Calculated properties

LaCeIr₂Ga₆ (Amm2) was studied in SCAN (remark: doubtful: it includes the strain energy of another functional's geometry), where its formation energy per atom equals -0.77 eV/atom.
Within TM, Y6C2PS3 (C2/m) (remark: doubtful: it includes the strain energy of another functional's geometry) is found to have a formation energy per atom of -1.63 eV/atom.